1. tetragonal LaPd4Sn2(101) (space group I4/mcm), film thickness 5.8 Å: DFT (r2SCAN) work function φ 3.9 eV